First-principles data

| Compound | Symmetry | System | Functional | Remark | Result |
|---|---|---|---|---|---|
| FePt6Al intermetallic | P4/mmm, No. 123 | - | r2SCAN + spin-orbit coupling | - | magnetocrystalline anisotropy constant 0.52 MJ/m³; magnetic anisotropy energy (MAE) 0.38 meV per magnetic atom |
| K2Ca6Si4O15 | P2/c, No. 13 | point defect N_{O}, 2e site at (0, 0.26, 0.25), most favorable growth conditions for the defect | r2SCAN with HSE06 band edges | - | formation energy ΔE_f with the Fermi level at the center of the bandgap 0.68 eV |
| Si2ON2 | Cmc21 | Cl on O's site, in the growth that favours it most | r2SCAN with HSE06 band edges | further charges may be stable | formation energy ΔE_f with the Fermi level at the center of the bandgap 2.10 eV |
| Ra2PtAmO6 | Fm-3m | - | r2SCAN | - | total magnetic moment per atom 0.5 μ_B/atom |